First-principles data

Within r2SCAN+rVV10, the indium tantalum selenide In2Ta3Se6 (P-6m2) is found to have a net spin moment of 0.00 μB per atom.
Within r²SCAN, Hg2NiTeO6 (R-3) is found to have a largest atomic magnetic moment of 1.66 μB.
Within an optimally tuned hybrid, Mg(NO3)2 (Pa-3) is found to have a calculated VBM–CBM gap of 8.48 eV.
The (211) surface plane of cubic ZrPt3 was studied in r²SCAN, where its work function Φ equals 4.74 eV.